DFT results

Crystal & Case & Functional & Remark & C_Q(⁷¹Ga) [MHz] \\
\hline
amorphous InGaZnO4 & Ga atom (bonded to 5 O; to 6 O without the defect; 2.19 Å from the defect) at an O vacancy (charge +2; the missing O was bonded to 1 In, 2 Ga and 1 Zn; nearest metals Ga at 2.2 Å, Ga at 2.2 Å, In at 2.3 Å, Zn at 2.7 Å and In at 3.3 Å) & LAK on r²SCAN geometries & such values missed their lab check; a learned potential made the glass & 17.3 \\